Calculated properties

Crystal & Symmetry & Case & Method & Displacement of surface sulfur atoms away from the middle of the slab [Å] \\
\hline
Y$_{5}$S$_{7}$(101) & C2/m, No. 12 & S termination above S, S and Y & r2SCAN meta-GGA & -0.25 \\